DFT results

With HSE06, on the structure from r2SCAN, we obtain for gadolinium bismuth chromium oxide (GdBiCr2O6) [Pmc21, #26] an electronic permittivity in HSE06 of 5.52.

Calculations on orthorhombic lanthanum chromite (temperature: 600) with HSE06 yield a share of the heat-carrying phonons' scattering that is by four-phonon collisions at 600 K by the Boltzmann equation in HSE06 of 10.8 % and a free path beyond which half of the heat is carried at 600 K by the Boltzmann equation in HSE06 of 29.9 nm.